Simulation summary

compound; space group; theory; remark; result
TeSeO4; Pmc21; DFT-PBEsol; doubtful: it includes the strain energy of another functional's geometry; formation energy -0.77 eV per atom
SrRhAl6; P4/mmm; WC; -; formation energy -0.43 eV per atom
TaCu2; Fmmm; DFT-HSE06; -; formation energy 0.16 eV per atom
Cu3Ir; I4/mmm; TM; -; "DOS within ~0.2 eV of EF 0.789 states/eV per atom; average electron speed at the Fermi level 2.358 10⁵ m/s"